First-principles data

freestanding (112)-oriented tetragonal Hf0.5Zr0.5O2 (P42/nmc) thin film with a thickness of 8 cation layers, indexed using lattice parameters 3.6, 3.6 and 5.2 Å, Hf planes alternating with Zr planes, 1 O-to-NH exchange(s) per 37 Å² on each of the two surfaces | r2SCAN+rVV10 (remark: not checked against measurements; it may have no barrier to the lower form; sensitive to the arrangement of H; only metastable; the k-mesh can miss a band edge) | VBM depth below the mean vacuum level of the two faces: 5.95 eV | electron affinity averaged over both surfaces: 1.81 eV | computed band gap (counting any surface states): 4.14 eV
slab model of the orthorhombic Pca21 ZrO2 (001) surface (free-standing, 6 cation layers), polar axis along c, 1×2 supercell (53 Å²) with 2 OH⁻ adsorbed on the positive surface and 2 H⁺ on the negative surface, 2 Sm substituting for Zr and 1 oxygen vacancy, dopants in the outermost cation layer of the negative polar surface | r2SCAN+rVV10 (remark: not checked against measurements; sensitive to the arrangement of H; the k-mesh can miss a band edge; 4f levels left out) | ionisation energy of the positively polarised face: 6.67 eV | IP on the negative side of the polarization: 5.84 eV | P+ surface electron affinity: 2.66 eV | electron affinity χ of the negatively poled surface: 1.82 eV | computed band gap (counting any surface states): 4.02 eV
unsupported 6-cation-layer HfO2 (001) slab cleaved from the antipolar Pbca phase, Miller indices based on a 10.0 × 5.2 × 5.0 Å unit cell, unpassivated, 2 La_Hf + 1 V_O per 52 Å² cell, La in the surface cation layer | one-shot HSE06 on r2SCAN+rVV10 orbitals and geometries (remark: not checked against measurements; the k-mesh can miss a band edge) | IP (surface near the dopants): 5.43 eV | ionization energy I of the face farther from the dopants: 7.84 eV | electron affinity (E_vac − EC), near-dopant face: 1.09 eV | far-side electron affinity: 3.49 eV | computed band gap (counting any surface states): 4.35 eV
a free-standing (001) film of 6 cation layers cut from monoclinic (P21/c) Hf0.5Zr0.5O2, Hf and Zr in alternate planes, 2×1 cell, bare, doped with 2 In for Hf and 1 O vacancy per 53 Å² cell, dopants in the middle layers | one-shot HSE06 on r2SCAN+rVV10 orbitals and geometries (remark: not checked against measurements; the k-mesh can miss a band edge) | ionisation energy at the face with the higher vacuum level before doping: 8.27 eV | ionization energy of the face with the lower pre-doping vacuum level: 8.11 eV | electron affinity at the face with the higher vacuum level before doping: 3.78 eV | EA on the side with the lower vacuum level before dopant incorporation: 3.62 eV | computed band gap (counting any surface states): 4.49 eV
unsupported c-HfO2(111) film (P-43m, 5 cation layers), H2O adsorbed on both faces, 4 per 44 Å² on each | r2SCAN+rVV10 (remark: not checked against measurements; the film left that phase as it relaxed, and what it became depends on the search; some molecules are loosely bound and turn easily; sensitive to the arrangement of H; the k-mesh can miss a band edge) | ionization energy of the surface with the higher vacuum level: 7.70 eV | ionisation energy I measured to the lower of the slab's two vacuum levels: 4.28 eV | electron affinity of the surface with the higher vacuum level: 4.48 eV | electron affinity (E_vac − EC), lower-E_vac surface: 1.06 eV | computed band gap (counting any surface states): 3.22 eV
M-phase (P21/c) ZrO2 (-111) film with 6 layers of metal ions and vacuum on both sides, bare surfaces, 1 Nb-for-Zr and 1 N-for-O substitutions per 44 Å² cell, dopants in the second cation layer | r2SCAN+rVV10 (remark: not checked against measurements; the k-mesh can miss a band edge) | IP (surface near the dopants): 6.86 eV | ionization energy I of the face farther from the dopants: 6.73 eV | electron affinity (E_vac − EC), near-dopant face: 3.43 eV | far-side electron affinity: 3.29 eV | computed band gap (counting any surface states): 3.43 eV
slab model of the orthorhombic Pca21 ZrO2 (100) surface (free-standing, 6 cation layers), 2 Nd_Zr (2nd cation layer) + 1 V_O per 1×2 cell, cell area 51 Å², clean slab, polar axis ∥ [001] | one-shot HSE06 on r2SCAN+rVV10 orbitals and geometries (remark: not checked against measurements; the k-mesh can miss a band edge; 4f levels left out) | IP (surface near the dopants): 7.67 eV | ionization energy I of the face farther from the dopants: 8.34 eV | electron affinity (E_vac − EC), near-dopant face: 2.92 eV | far-side electron affinity: 3.59 eV | computed band gap (counting any surface states): 4.75 eV
a free-standing (-111) film of 6 cation layers cut from monoclinic (P21/c) Hf0.5Zr0.5O2, Hf and Zr in alternate planes, with 2 H2O taken up on each face, doped with 1 Ge for Hf per 44 Å² cell, dopants in the outermost cation layer at the face with the higher vacuum level before doping | r2SCAN+rVV10 (remark: not checked against measurements; includes a lasting rearrangement of the host; sensitive to the arrangement of H; the k-mesh can miss a band edge) | ionisation energy at the face with the higher vacuum level before doping: 6.15 eV | ionization energy of the face with the lower pre-doping vacuum level: 6.54 eV | electron affinity at the face with the higher vacuum level before doping: 1.80 eV | EA on the side with the lower vacuum level before dopant incorporation: 2.20 eV | computed band gap (counting any surface states): 4.35 eV
6-cation-layer free-standing (-201) slab of C2/m θ-Al2O3, Miller indices referred to a 11.8 × 2.9 × 5.6 Å cell, 2×1 surface cell, 2 HF adsorbed per 41 Å² cell on each surface | one-shot HSE06 on r2SCAN+rVV10 orbitals and geometries (remark: not checked against measurements; sensitive to the arrangement of H; the k-mesh can miss a band edge) | VBM depth below the mean vacuum level of the two faces: 7.37 eV | electron affinity averaged over both surfaces: 1.24 eV | computed band gap (counting any surface states): 6.13 eV
a free-standing (-111) film of 6 cation layers cut from monoclinic (P21/c) Hf0.5Zr0.5O2, Hf and Zr in alternate planes, bare, doped with 1 Mg for Hf and 1 O vacancy per 44 Å² cell, dopants in the middle layers | one-shot HSE06 on r2SCAN+rVV10 orbitals and geometries (remark: not checked against measurements; the k-mesh can miss a band edge) | ionization energy of the surface with the higher vacuum level: 7.59 eV | ionisation energy I measured to the lower of the slab's two vacuum levels: 7.41 eV | electron affinity of the surface with the higher vacuum level: 2.83 eV | electron affinity (E_vac − EC), lower-E_vac surface: 2.66 eV | computed band gap (counting any surface states): 4.76 eV
M-phase (P21/c) HfO2 (-111) film with 6 layers of metal ions and vacuum on both sides, with 2 H2O taken up on each face, doped with 1 Al for Hf and 1 interstitial H per 44 Å² cell, dopants in the middle layers | one-shot HSE06 on r2SCAN+rVV10 orbitals and geometries (remark: not checked against measurements; sensitive to the arrangement of H; the k-mesh can miss a band edge) | ionization energy of the surface with the higher vacuum level: 7.26 eV | ionisation energy I measured to the lower of the slab's two vacuum levels: 7.03 eV | electron affinity of the surface with the higher vacuum level: 1.52 eV | electron affinity (E_vac − EC), lower-E_vac surface: 1.29 eV | computed band gap (counting any surface states): 5.74 eV
M-phase (P21/c) ZrO2 (001) film with 6 layers of metal ions and vacuum on both sides, 2×1 cell, bare, 1 Sr on Zr sites and 1 O vacancy per 54 Å² cell, dopants in the middle layers | one-shot HSE06 on r2SCAN+rVV10 orbitals and geometries (remark: not checked against measurements; the doped film is only metastable; the k-mesh can miss a band edge) | ionization energy of the surface with the higher vacuum level: 8.87 eV | ionisation energy I measured to the lower of the slab's two vacuum levels: 8.28 eV | electron affinity of the surface with the higher vacuum level: 3.91 eV | electron affinity (E_vac − EC), lower-E_vac surface: 3.32 eV | computed band gap (counting any surface states): 4.96 eV
a free-standing (-201) film of 4 cation layers cut from β (C2/m) Ga2O3, indexed on a 12.2 × 3.0 × 5.8 Å cell, bare | r2SCAN+rVV10 (remark: the same calculation in HSE06 missed its lab check; the k-mesh can miss a band edge) | average bulk-referenced IP of the two surfaces: 8.07 eV
free-standing 4-cation-layer (0001) slab of hexagonal P-3m1 La2O3, each face with 3 O swapped for NH per 53 Å² cell, 2 × 2 lateral supercell, indexing cell 3.9 × 3.9 × 6.1 Å | one-shot HSE06 on r2SCAN+rVV10 orbitals and geometries (remark: not checked against measurements; sensitive to the arrangement of H; the k-mesh can miss a band edge) | VBM depth below the mean vacuum level of the two faces: 5.25 eV | electron affinity averaged over both surfaces: 0.83 eV | computed band gap (counting any surface states): 4.41 eV
a free-standing (100) film of 6 cation layers cut from α-PbO2-type (Pbcn) TiO2, indexed on a 4.5 × 5.5 × 4.9 Å cell, with 1 H2O taken up on each face per 27 Å² cell | one-shot HSE06 on r2SCAN+rVV10 orbitals and geometries (remark: this method missed its lab check; sensitive to the arrangement of H; the k-mesh can miss a band edge) | average bulk-referenced IP of the two surfaces: 8.09 eV